Simulation summary

At the DFT-LDA level, ZrO2 (polar orthorhombic, No. 29) doped with Sc and W on 6.25% and 3.12% of the cation sites respectively (σ = 0, single SQS configuration, Zr29Sc2WO64) (remark: not checked against measurements) shows a polycrystalline bulk modulus in the Hill approximation of 217 GPa and a Hill average of the shear modulus, μ_H of 108 GPa.